First-principles data

1. PbSn4S5 (R-3m): PBEsol lowest Γ-point phonon frequency excluding acoustic modes (imaginary reported as negative) 36.55 1/cm
2. orthorhombic ordered MgS0.25Se0.75 (Amm2): r²SCAN+rVV10 enthalpy of formation -1.5 eV per atom
3. rhombohedral SrMgS2O8 (R-3): RS-DDH calculated minimum direct band gap 10.26 eV
4. trigonal NbWMo4 (P3m1): HISS V/N 16 Å³ per atom
5. tetragonal ZrAg5Ga (P4/mmm): SCAN+rVV10 DOS within ~0.2 eV of E_F 0.674 states/eV per atom
6. tetragonal HfIr2Ga (I4/mmm): LAK DOS within ~0.2 eV of E_F 0.197 states/eV per atom, ⟨v_F⟩ 9.749 10⁵ m/s
7. tetragonal YLuV2Se8 (I-4): r2SCAN directional harmonic mean hole mass ⟨1/m_h*⟩⁻¹ 1.084 m_e, ω_max(Γ) of the simulation cell 347.8 1/cm
8. tetragonal YCu5Te (P4/mmm): LDA DOS within ~0.2 eV of E_F 0.463 states/eV per atom
9. tetragonal Cs2MgPbTe4 (I-42m): LDA (VWN) calculated band gap E_g 0.3 eV
10. monoclinic PtTe5 (P2/m): PBEsol+SOC (remark: doubtful: it includes the strain energy of another functional's geometry) enthalpy of formation -0.2 eV per atom
11. trigonal YSn2N3 (P-3m1): HSE06 C44 37.09 GPa, Poisson's ratio (Voigt–Reuss–Hill average) 0.381, longitudinal wave speed c_L in a polycrystal 5.420 km s⁻¹, isotropic aggregate V_S 2.380 km s⁻¹, θ_D from elastic constants 330.0 K
12. Mg2Sc2MoWO8 (C2/m), at 15 GPa: r²SCAN+D3(BJ)-ATM (remark: not the ground state) V/N 11 Å³ per atom